Relaxed structures from a DFT study of Si on Ga's site at the Ga core of the 30° Shockley partial in GaSb (F-43m)

They can include metastable forms and reference structures, such as a clean host or a free molecule. Learned potentials proposed many of the starting structures, and made any amorphous part.

The defect in the dipole's cell (Ga287Sb288Si, charge -1), relaxed in r2SCAN:
576
Lattice="23.1983 -21.2788 1.0439 21.9976 21.2788 -0.9209 0 0 17.3492" pbc="T T T"
Sb 13.518 10.179 -0.389
Ga 31.073 11.066 -0.313
Sb 18.604 6.636 -0.191
Sb 26.125 6.627 -0.164
Ga 21.111 7.513 -0.158
Ga 28.616 7.511 -0.226
Sb 21.085 10.168 -0.171
Sb 28.59 10.16 -0.227
Ga 23.59 11.048 -0.167
Ga 16.041 11.053 -0.243
Sb 16.073 13.72 -0.218
Ga 26.092 14.59 -0.163
Sb 23.707 3.084 -0.074
Ga 18.672 3.982 -0.113
Ga 26.195 3.976 -0.109
Sb 23.593 13.704 -0.13
Ga 18.594 14.597 -0.14
Sb 26.12 17.244 -0.081
Sb 18.662 17.256 -0.05
Ga 21.182 18.155 -0.022
Ga 16.462 0.448 0.071
Ga 23.832 0.432 0.051
Sb 14.019 -0.486 0.17
Ga 14.04 -3.145 0.318
Ga 29.07 -3.096 0.256
Sb 34.21 -3.883 0.421
Ga 11.61 -6.823 0.505
Ga 34.209 -6.574 0.537
Sb 11.628 -4.212 0.515
Sb 9.08 -7.583 0.641
Ga 6.609 -3.133 0.776
Sb 6.645 -0.458 0.935
Ga 36.733 -3.061 0.954
Ga 4.208 0.478 1.043
Sb 44.59 -0.458 1.177
Ga 42.119 0.454 1.24
Sb 4.558 3.117 1.286
Ga 7.114 3.982 1.354
Sb 36.922 -0.376 1.46
Sb 7.178 6.644 1.467
Ga 37.332 4.043 1.626
Sb 37.343 6.685 1.659
Ga 9.716 7.498 1.687
Sb 12.364 3.038 1.841
Sb 34.819 3.212 1.844
Ga 32.355 7.566 1.793
Sb 32.342 10.203 1.826
Ga 12.256 11.093 1.754
Sb 14.809 6.632 1.869
Sb 29.88 6.646 1.933
Sb 17.311 10.176 1.938
Sb 10.364 -0.672 2.015
Ga 14.865 3.971 1.97
Ga 29.93 3.995 1.996
Sb 22.371 6.626 2.019
Ga 17.325 7.516 1.964
Ga 24.869 7.508 2.007
Sb 24.84 10.16 1.997
Ga 27.336 11.041 1.952
Ga 19.825 11.054 1.996
Sb 19.841 13.713 2.032
Sb 27.331 13.69 1.985
Sb 32.561 -0.401 2.123
Sb 19.944 3.09 2.077
Sb 27.456 3.092 2.062
Ga 22.442 3.973 2.084
Ga 22.35 14.598 2.05
Sb 22.402 17.254 2.14
Ga 24.908 18.152 2.116
Sb 25.135 -0.456 2.208
Ga 20.1 0.442 2.248
Ga 27.623 0.44 2.158
Ga 22.766 -17.263 2.337
Sb 17.614 -0.451 2.299
Ga 12.737 0.437 2.287
Sb 20.261 -18.163 2.375
Sb 22.834 -14.608 2.421
Ga 25.348 -13.723 2.431
Ga 22.833 -6.643 2.436
Sb 22.773 -3.99 2.369
Ga 17.755 -3.103 2.402
Ga 25.274 -3.108 2.371
Ga 17.844 -13.716 2.493
Sb 17.85 -11.066 2.52
Sb 25.374 -11.064 2.463
Ga 20.35 -10.18 2.469
Ga 27.891 -10.182 2.51
Sb 20.33 -7.527 2.455
Sb 27.889 -7.519 2.485
Ga 15.316 -6.661 2.543
Sb 15.275 -4.01 2.494
Sb 30.369 -3.955 2.469
Ga 32.894 -3.053 2.548
Ga 30.408 -6.625 2.569
Ga 10.338 -3.259 2.623
Si 34.822 0.73 2.633
Sb 32.943 -11.1 2.676
Ga 12.848 -10.216 2.661
Sb 12.835 -7.576 2.697
Sb 35.48 -7.505 2.738
Ga 7.826 -6.715 2.829
Sb 7.843 -4.074 2.89
Ga 38.01 -6.656 2.982
Ga 8.101 0.454 2.994
Sb 38.071 -3.99 3.078
Ga 40.618 -3.128 3.173
Sb 3.043 -0.46 3.217
Ga 0.57 0.456 3.282
Sb 40.888 -0.47 3.392
Ga 38.44 0.428 3.537
Sb 8.424 3.07 3.507
Sb 38.552 3.105 3.746
Ga 36.111 7.566 3.848
Ga 10.993 3.879 3.937
Sb 10.993 6.571 3.886
Ga 33.593 4.177 4.005
Sb 33.59 6.782 3.972
Ga 13.511 7.498 4.012
Sb 13.519 10.178 3.951
Ga 31.092 11.054 4.022
Sb 18.596 6.629 4.149
Ga 28.626 7.525 4.11
Sb 28.595 10.173 4.109
Ga 16.037 11.062 4.095
Sb 16.061 13.731 4.125
Sb 16.153 3.089 4.181
Sb 31.183 3.11 4.153
Ga 18.665 3.972 4.229
Ga 26.197 3.975 4.229
Sb 26.136 6.628 4.171
Ga 21.105 7.51 4.181
Sb 21.085 10.167 4.166
Ga 23.59 11.052 4.17
Sb 23.603 13.709 4.205
Ga 18.584 14.599 4.205
Ga 26.107 14.596 4.173
Ga 31.274 0.439 4.304
Sb 23.712 3.087 4.26
Sb 18.641 17.258 4.304
Sb 26.157 17.254 4.252
Ga 21.159 18.153 4.324
Sb 21.398 -0.452 4.4
Sb 28.813 -0.455 4.374
Ga 16.294 0.445 4.439
Ga 23.883 0.437 4.372
Sb 23.991 -18.162 4.498
Ga 26.514 -17.265 4.509
Ga 21.512 -3.104 4.53
Ga 19.038 -17.26 4.567
Sb 19.086 -14.607 4.642
Sb 26.594 -14.609 4.602
Ga 21.588 -13.72 4.6
Sb 21.602 -11.065 4.633
Ga 24.11 -10.183 4.629
Sb 24.094 -7.527 4.613
Ga 26.605 -6.65 4.64
Ga 19.079 -6.645 4.627
Sb 19.021 -3.993 4.566
Sb 26.547 -3.995 4.561
Ga 29.053 -3.1 4.604
Sb 13.797 -0.482 4.563
Ga 29.119 -13.73 4.67
Sb 29.157 -11.064 4.691
Ga 16.607 -10.181 4.701
Sb 16.585 -7.534 4.694
Ga 14.013 -3.126 4.66
Sb 14.119 -11.083 4.794
Ga 31.683 -10.182 4.82
Sb 31.701 -7.503 4.762
Sb 34.263 -3.892 4.773
Ga 11.547 -6.648 4.853
Ga 34.222 -6.58 4.873
Sb 11.524 -3.981 4.869
Sb 9.073 -7.578 4.979
Ga 6.668 -3.144 5.106
Sb 6.911 -0.48 5.211
Ga 34.91 0.707 5.165
Ga 36.822 -3.097 5.259
Ga 4.412 0.452 5.334
Sb 44.502 -0.457 5.55
Ga 42.025 0.452 5.633
Sb 4.585 3.108 5.613
Sb 37.181 -0.467 5.681
Ga 7.128 3.975 5.674
Sb 7.19 6.641 5.793
Ga 37.347 4.079 5.922
Sb 37.364 6.711 5.994
Ga 9.723 7.497 6.018
Sb 34.878 3.204 6.06
Ga 12.256 11.094 6.094
Sb 12.325 3.022 6.195
Sb 14.798 6.618 6.212
Ga 32.35 7.573 6.182
Sb 32.34 10.208 6.185
Ga 14.844 3.951 6.317
Ga 29.919 3.999 6.308
Sb 29.874 6.649 6.273
Ga 17.316 7.508 6.302
Ga 24.872 7.506 6.34
Sb 17.309 10.171 6.272
Sb 24.838 10.159 6.333
Ga 19.823 11.049 6.333
Ga 27.335 11.036 6.292
Sb 27.325 13.684 6.331
Sb 32.748 -0.382 6.375
Sb 19.95 3.091 6.412
Sb 27.447 3.091 6.405
Ga 22.446 3.973 6.421
Sb 22.374 6.626 6.354
Sb 19.845 13.708 6.365
Ga 22.354 14.597 6.383
Ga 24.918 18.158 6.439
Ga 20.125 0.442 6.544
Ga 27.582 0.439 6.542
Sb 22.412 17.254 6.467
Sb 17.646 -0.456 6.569
Sb 25.105 -0.458 6.572
Sb 20.246 -18.164 6.723
Ga 22.755 -17.264 6.681
Sb 22.77 -3.99 6.712
Ga 17.758 -3.107 6.726
Ga 25.27 -3.109 6.712
Sb 22.827 -14.609 6.762
Ga 17.859 -13.699 6.827
Ga 25.339 -13.718 6.771
Sb 25.371 -11.061 6.8
Ga 20.356 -10.173 6.809
Ga 27.89 -10.181 6.85
Sb 20.33 -7.522 6.799
Sb 27.891 -7.518 6.821
Ga 22.832 -6.643 6.778
Sb 15.279 -4.015 6.813
Sb 30.38 -3.955 6.8
Ga 12.576 0.427 6.787
Sb 17.857 -11.053 6.86
Ga 15.323 -6.665 6.867
Ga 30.411 -6.623 6.903
Ga 32.896 -3.022 6.85
Sb 32.944 -11.101 7.013
Ga 12.849 -10.221 6.963
Sb 12.84 -7.582 6.962
Sb 35.476 -7.505 7.084
Ga 10.306 -3.253 7.147
Ga 7.819 -6.725 7.173
Ga 38.002 -6.653 7.337
Sb 7.818 -4.087 7.263
Sb 38.052 -3.988 7.452
Ga 40.589 -3.114 7.528
Sb 3.099 -0.452 7.476
Ga 7.929 0.477 7.501
Ga 0.624 0.457 7.56
Sb 10.288 -0.665 7.763
Sb 40.749 -0.447 7.79
Ga 38.265 0.499 7.947
Sb 8.385 3.087 7.862
Sb 38.507 3.152 8.086
Sb 10.983 6.575 8.228
Ga 36.108 7.574 8.184
Ga 10.972 3.887 8.287
Ga 33.633 4.003 8.296
Sb 33.629 6.661 8.298
Sb 13.519 10.178 8.288
Ga 13.504 7.5 8.351
Sb 28.59 10.16 8.449
Ga 16.041 11.054 8.432
Ga 31.074 11.065 8.362
Ga 31.411 0.488 8.538
Sb 16.173 3.085 8.515
Sb 31.168 3.126 8.473
Sb 18.603 6.637 8.485
Sb 26.126 6.626 8.511
Ga 21.111 7.513 8.518
Ga 28.617 7.511 8.453
Sb 21.085 10.169 8.505
Ga 23.589 11.049 8.509
Sb 16.072 13.719 8.46
Sb 23.592 13.705 8.546
Ga 18.592 14.599 8.535
Ga 26.091 14.591 8.513
Sb 23.707 3.084 8.601
Ga 18.672 3.983 8.562
Ga 26.194 3.975 8.57
Sb 26.119 17.245 8.595
Sb 18.66 17.257 8.628
Sb 21.345 -0.452 8.75
Sb 28.921 -0.447 8.675
Ga 16.463 0.449 8.747
Ga 23.833 0.432 8.724
Ga 21.179 18.156 8.653
Sb 24.003 -18.162 8.827
Ga 26.525 -17.267 8.835
Sb 14.02 -0.486 8.846
Ga 19.017 -17.262 8.911
Sb 26.599 -14.61 8.93
Ga 21.582 -13.721 8.941
Sb 24.1 -7.526 8.95
Sb 19.006 -3.989 8.906
Sb 26.557 -3.987 8.895
Ga 21.499 -3.103 8.868
Ga 29.066 -3.098 8.932
Sb 19.079 -14.606 8.983
Ga 29.127 -13.739 9.001
Sb 21.604 -11.066 8.971
Sb 29.158 -11.072 9.027
Ga 16.595 -10.182 9.04
Ga 24.112 -10.182 8.968
Sb 16.57 -7.533 9.036
Ga 19.064 -6.641 8.967
Ga 26.611 -6.645 8.975
Ga 14.04 -3.145 8.993
Sb 14.096 -11.059 9.133
Sb 31.694 -7.504 9.1
Sb 34.233 -3.878 9.105
Ga 31.682 -10.183 9.156
Ga 11.61 -6.823 9.18
Ga 34.211 -6.565 9.211
Sb 11.628 -4.212 9.19
Sb 9.081 -7.584 9.316
Ga 6.609 -3.134 9.452
Ga 36.773 -3.042 9.616
Sb 6.643 -0.459 9.611
Ga 4.206 0.477 9.719
Sb 44.584 -0.457 9.85
Ga 42.109 0.451 9.916
Sb 4.558 3.116 9.961
Ga 7.114 3.982 10.029
Sb 36.938 -0.393 10.085
Sb 7.178 6.644 10.142
Ga 37.312 4.066 10.296
Sb 37.354 6.702 10.332
Ga 9.716 7.499 10.361
Ga 12.255 11.097 10.429
Sb 12.365 3.037 10.515
Sb 34.831 3.22 10.495
Sb 14.81 6.632 10.544
Ga 32.359 7.562 10.469
Sb 32.343 10.2 10.5
Ga 14.865 3.971 10.646
Sb 29.884 6.639 10.607
Ga 17.324 7.518 10.64
Sb 17.31 10.179 10.615
Ga 27.337 11.041 10.627
Sb 10.364 -0.673 10.691
Sb 27.461 3.089 10.736
Ga 29.94 3.986 10.674
Sb 22.372 6.626 10.694
Ga 24.871 7.507 10.683
Sb 24.841 10.16 10.672
Ga 19.823 11.056 10.672
Sb 19.839 13.715 10.708
Sb 27.332 13.69 10.66
Ga 22.348 14.599 10.726
Sb 32.522 -0.435 10.784
Ga 27.625 0.437 10.831
Sb 19.945 3.09 10.753
Ga 22.443 3.972 10.76
Sb 22.399 17.256 10.816
Ga 24.905 18.153 10.792
Sb 25.136 -0.456 10.881
Ga 20.104 0.442 10.924
Ga 22.76 -17.266 11.012
Sb 22.773 -3.988 11.043
Ga 25.274 -3.108 11.044
Sb 17.617 -0.45 10.974
Ga 12.737 0.437 10.963
Sb 20.256 -18.165 11.051
Sb 22.831 -14.611 11.096
Ga 25.344 -13.728 11.106
Sb 25.369 -11.07 11.137
Ga 20.354 -10.175 11.143
Sb 20.332 -7.523 11.13
Ga 22.834 -6.641 11.111
Sb 30.352 -3.98 11.142
Ga 17.756 -3.103 11.077
Ga 17.849 -13.703 11.168
Sb 17.855 -11.056 11.194
Ga 27.885 -10.191 11.185
Sb 27.879 -7.531 11.159
Ga 15.317 -6.66 11.217
Ga 30.393 -6.641 11.243
Sb 15.276 -4.01 11.169
Ga 32.859 -3.054 11.199
Ga 12.848 -10.215 11.336
Ga 10.338 -3.26 11.298
Ga 34.808 0.705 11.317
Sb 32.942 -11.1 11.351
Sb 12.835 -7.576 11.372
Sb 35.479 -7.501 11.413
Ga 7.828 -6.718 11.505
Sb 7.844 -4.076 11.565
Ga 38.009 -6.654 11.661
Ga 8.101 0.454 11.669
Sb 38.068 -3.992 11.755
Ga 40.612 -3.125 11.851
Sb 3.037 -0.459 11.893
Ga 0.561 0.455 11.959
Sb 40.886 -0.47 12.074
Ga 38.425 0.403 12.178
Sb 8.424 3.07 12.182
Sb 38.535 3.092 12.405
Ga 36.109 7.569 12.519
Ga 10.994 3.879 12.611
Sb 10.993 6.571 12.561
Sb 13.518 10.18 12.625
Ga 33.617 4.175 12.651
Sb 33.59 6.78 12.652
Ga 13.51 7.5 12.686
Ga 31.096 11.046 12.7
Sb 31.204 3.096 12.82
Sb 18.597 6.629 12.823
Sb 26.14 6.626 12.846
Ga 28.63 7.523 12.782
Sb 21.086 10.167 12.84
Sb 28.597 10.171 12.784
Ga 16.036 11.065 12.774
Ga 23.59 11.052 12.845
Sb 16.058 13.735 12.805
Ga 26.107 14.596 12.848
Sb 16.154 3.088 12.856
Sb 23.715 3.086 12.935
Ga 18.665 3.972 12.903
Ga 26.202 3.972 12.903
Ga 21.105 7.51 12.856
Sb 23.603 13.709 12.879
Ga 18.581 14.601 12.882
Sb 26.157 17.254 12.926
Ga 31.268 0.416 12.958
Sb 18.637 17.26 12.982
Ga 21.155 18.154 13.001
Sb 21.404 -0.451 13.077
Sb 28.805 -0.456 13.055
Ga 16.296 0.444 13.114
Ga 23.891 0.437 13.051
Sb 23.988 -18.163 13.173
Ga 19.018 -17.267 13.239
Ga 26.512 -17.267 13.184
Sb 19.022 -3.992 13.241
Sb 26.542 -3.998 13.235
Ga 21.514 -3.103 13.205
Sb 13.798 -0.483 13.237
Sb 19.083 -14.611 13.315
Sb 26.592 -14.61 13.277
Ga 21.584 -13.723 13.275
Ga 29.118 -13.731 13.345
Sb 21.6 -11.067 13.308
Ga 24.107 -10.185 13.304
Sb 24.09 -7.53 13.288
Ga 26.601 -6.653 13.314
Ga 19.08 -6.643 13.302
Ga 14.014 -3.127 13.335
Ga 29.045 -3.102 13.273
Sb 29.156 -11.066 13.366
Ga 16.607 -10.178 13.375
Sb 16.586 -7.532 13.37
Sb 31.698 -7.504 13.434
Sb 34.247 -3.881 13.433
Sb 14.12 -11.081 13.47
Ga 31.682 -10.182 13.494
Ga 11.547 -6.65 13.528
Ga 34.217 -6.566 13.543
Sb 11.525 -3.983 13.544
Sb 9.076 -7.584 13.656
Ga 6.668 -3.145 13.78
Ga 34.894 0.696 13.827
Ga 36.81 -3.087 13.93
Sb 6.91 -0.48 13.885
Ga 4.41 0.452 14.008
Sb 44.494 -0.457 14.232
Ga 42.013 0.451 14.315
Sb 4.585 3.108 14.288
Ga 7.128 3.975 14.349
Sb 37.173 -0.463 14.356
Sb 7.19 6.641 14.467
Ga 37.338 4.075 14.583
Sb 34.876 3.192 14.73
Sb 37.363 6.708 14.662
Ga 9.724 7.498 14.693
Ga 12.255 11.098 14.767
Sb 12.325 3.022 14.869
Sb 14.798 6.618 14.886
Sb 29.877 6.647 14.947
Ga 32.355 7.563 14.861
Sb 17.309 10.17 14.947
Sb 32.343 10.201 14.866
Ga 14.844 3.951 14.991
Ga 29.928 3.996 14.961
Sb 22.374 6.626 15.028
Ga 17.316 7.507 14.976
Ga 24.873 7.506 15.013
Sb 24.839 10.158 15.007
Ga 19.824 11.049 15.007
Ga 27.336 11.035 14.965
Sb 19.846 13.708 15.039
Sb 27.326 13.684 15.004
Sb 32.743 -0.38 15.053
Sb 19.951 3.09 15.087
Sb 27.454 3.09 15.079
Ga 22.447 3.972 15.094
Ga 22.355 14.597 15.057
Sb 22.413 17.254 15.14
Ga 24.918 18.158 15.114
Sb 17.647 -0.457 15.244
Ga 20.127 0.442 15.219
Ga 27.592 0.438 15.224
Sb 25.112 -0.457 15.256
Sb 20.238 -18.165 15.393
Ga 22.749 -17.266 15.355
Sb 22.824 -14.61 15.437
Ga 25.337 -13.72 15.446
Sb 22.771 -3.989 15.388
Ga 17.759 -3.108 15.401
Ga 25.271 -3.109 15.387
Ga 17.857 -13.7 15.498
Sb 17.857 -11.054 15.534
Sb 25.369 -11.063 15.474
Ga 20.355 -10.174 15.484
Ga 27.887 -10.183 15.524
Sb 20.33 -7.522 15.474
Sb 27.888 -7.521 15.495
Ga 15.323 -6.666 15.543
Ga 22.832 -6.642 15.454
Sb 15.28 -4.016 15.488
Sb 30.371 -3.96 15.469
Ga 32.878 -3.014 15.511
Ga 12.576 0.426 15.46
Ga 12.849 -10.222 15.639
Sb 12.84 -7.584 15.638
Ga 30.406 -6.626 15.573
Sb 32.944 -11.1 15.688
Sb 35.472 -7.499 15.754
Ga 7.82 -6.726 15.846
Ga 10.306 -3.254 15.821
Sb 7.818 -4.088 15.936
Ga 37.997 -6.642 16.018
Sb 38.039 -3.971 16.13
Ga 40.584 -3.113 16.206
Sb 3.1 -0.452 16.151
Ga 0.625 0.457 16.234
Ga 7.93 0.477 16.174
Sb 10.289 -0.665 16.436
Sb 40.737 -0.447 16.486
Sb 8.386 3.087 16.537
Ga 38.248 0.509 16.601
Sb 38.505 3.154 16.75
Ga 33.631 3.984 16.943
Sb 10.983 6.576 16.903
Ga 36.109 7.568 16.853
Ga 10.972 3.887 16.961
Sb 33.634 6.647 16.988
Ga 13.504 7.5 17.024
Sb 31.16 3.137 17.146
Ga 31.425 0.505 17.192
Sb 16.173 3.085 17.189
Sb 21.344 -0.453 17.426
Sb 28.939 -0.445 17.367
Sb 24.003 -18.162 17.5
Ga 26.525 -17.266 17.509
Ga 21.499 -3.104 17.544
Ga 19.02 -17.262 17.585
Sb 26.598 -14.61 17.605
Ga 21.581 -13.721 17.616
Sb 21.604 -11.066 17.646
Ga 24.112 -10.181 17.643
Sb 24.101 -7.525 17.625
Ga 19.064 -6.643 17.642
Sb 19.006 -3.99 17.581
Sb 26.559 -3.985 17.572
Sb 19.076 -14.608 17.656
Ga 29.126 -13.739 17.676
Sb 29.157 -11.071 17.701
Ga 16.595 -10.186 17.714
Sb 16.569 -7.536 17.711
Ga 26.613 -6.643 17.65
Sb 14.096 -11.064 17.809
Ga 31.681 -10.183 17.831
Sb 31.691 -7.503 17.772
